intermetallic Co6AgRu2Al6 in Fmmm by N12 → electronic DOS in a window of about ±0.4 eV centered on the Fermi energy 0.794 states/eV per atom, spin polarisation of the electronic states near the Fermi level -56.03 %, maximum local spin moment 1.236 μ_B
SnGe3 in R3m, at 1.5 GPa by rSCAN → electronic DOS in a window of about ±0.2 eV centered on the Fermi energy 0.031 states/eV per atom
intermetallic Pt7Sn in Fm-3m by GFN1-xTB (tight binding) → Voigt–Reuss–Hill shear modulus 16.83 GPa, Young's modulus (Voigt–Reuss–Hill average) 49.15 GPa, elastic modulus C11 235.5 GPa, elastic modulus C12 189.6 GPa, elastic modulus C44 13.66 GPa, Poisson's ratio (Hill) 0.460
ordered Sc0.5Ga0.5N in R-3m, at the lattice parameters of InGaN2 by LDA → theoretical min. direct gap 2.535 eV
scandium orthoniobate (ScNbO4) in I41/amd by HLE17 → directionally averaged hole effective mass (harmonic mean) 1.685 mₑ
PtCuPTe2 in Cmc21 by r2SCAN → first-shell Te bond distance (max.) 2.729 angstrom
lithium barium ruthenium oxide (LiBa2RuO6) in Fm-3m by PBEsol+DMFT → maximum long-time d-shell magnetic moment in the paramagnetic phase 0.433 μ_B, maximum equal-time d-shell moment 1.742 μ_B, quasiparticle mass enhancement 1.225
NaAg2AlCl6 in R3, +0.8% biaxial strain in the (10-10) plane by HSE06 → theoretical E_gap 4.37 eV
GaInSe3TeZn in P1, P1 atomic arrangement with 67% mixed pairs by PET-OMat-S (machine-learned potential) → E_form -0.55 eV per atom
BaLiNiF6 in C2 by MACE-MPA-0 (machine-learned potential) (remark: doubtful; without LO-TO splitting) → highest-frequency Γ mode without LO–TO splitting 450 cm⁻¹
Ce3Ge2Pt4Si2 in Immm by PBEsol → cell volume per atom 19.0 Å³ per atom
Gd2Mn2O7 in C2/m, -3.6% uniaxial strain along [100] by HSE06 → theoretical E_gap 0.00 eV
intermetallic NbFeNi in Pma2 by SOGGA → cell volume per atom 12.4 Å³ per atom
intermetallic ZrRuMnAl in F-43m, uniaxial strain ∥ [001]: -0.8% by r2SCAN → theoretical E_gap 0.00 eV
Li2BeSiTe4 in P1, +1.5% biaxial strain in the (001) plane by PBEsol → elastic strain energy 0.907 meV per atom, avg. in-plane stress (+ = tension) 0.429 GPa
intermetallic Ag7Cd in Fm-3m, at the lattice parameters of Ag7In by HSE06 → electronic DOS in a window of about ±0.2 eV centered on the Fermi energy 0.259 states/eV per atom, elastic modulus C12 79.78 GPa
Cd5HgS3Te3 in Cm, (001) biaxial strain, ε = +0.8% by PBEsol (remark: doubtful: the gap is so narrow that the bands may be inverted) → m_e* 0.05 mₑ
SiSe2 in P-3m1, -3% uniaxial strain along [11-20] by r2SCAN+D3(BJ) → elastic strain energy 10.85 meV per atom, σ_uniaxial (tensile > 0) -5.561 GPa
intermetallic Ta8Ru in I4/mmm by r2SCAN → cell volume per atom 17.5 Å³ per atom
Al2Hf2Ir2MnNi in P-4m2, at the lattice parameters of Ti2MnIr2NiAl2 by PBEsol → average distance from each atom to its closest neighbor 2.572 angstrom, mean distance between the hafnium site and the 8 closest atoms 2.579 angstrom
intermetallic Mn2Fe9Co in P-6m2 by r2SCAN (remark: doubtful) → electronic DOS in a window of about ±0.4 eV centered on the Fermi energy 1.249 states/eV per atom
CNS2Y4 in P2/m by PBEsol → cell volume per atom 17.7 Å³ per atom
intermetallic TiTa7 in P4/mmm, uniaxial strain ∥ [001]: +2% by EAM (force field) → cell volume per atom 18.0 Å³ per atom
C4GaLiN4 in P-43m by WC → m_e* 2.65 mₑ